Computed values

CW (P-6m2), substitutional vanadium on the tungsten site, chemical potentials bounded by the elemental phases or spontaneous vacancy formation, competing compounds not considered by r²SCAN (remark: not checked against measurements) => defect formation energy of dissolved V, W-rich chemical potentials, bulk V reference 0.07 eV, defect formation energy of dissolved V, C-rich chemical potentials, bulk V reference -0.39 eV
O4SiZr (I4_1/amd), nearest-neighbor V_{Si}–H_{i} pair, charge -3, C1 but nearly Cs symmetry, atom: the defect's H, with 1 O as neighbours by r²SCAN => H···O distance to the nearest acceptor that the O–H bond points toward 2.03 Å, O···O distance to the nearest acceptor that the O–H bond points toward 2.89 Å, ∠O–H···O (nearest acceptor faced by O–H) 144 °